Computed values

Compound	Space group	Theory	net magnetic moment μ [Bohr magnetons per atom]
monoclinic Lu₄O₅S	P2/m	r2SCAN	0.00
monoclinic TlAuTe₂	P2/m	r2SCAN	0.00
hexagonal CuCN	P6₃mc	r2SCAN	0.00
tetragonal SrPdSnF	P4/nmm	r2SCAN	0.00